Calculated properties

hybrid DFT (HSE06) predicts that NaLa2RbTe4 in P2/m has a lowest optical phonon at the zone centre (negative if imaginary) of 41.88 cm⁻¹. DFT-PBEsol gives MnFe2Ge in Fm-3m a lowest optical phonon at the zone centre (negative if imaginary) of 232.3 cm⁻¹.